Simulation summary

r²SCAN predicts that V2FeCo (P4/mmm) has a plasma frequency of 4.11 eV, a root mean square (RMS) electron velocity on the Fermi surface of 3.09 ×10⁵ m/s, an electrical resistivity times electron MFP of 9.65 ×10⁻¹⁶ Ω m², a smallest intraband plasma frequency of 4.09 eV, a maximum Drude plasma frequency of 4.15 eV and a resistivity–mean free path product along the best axis of 9.56 ×10⁻¹⁶ Ω m².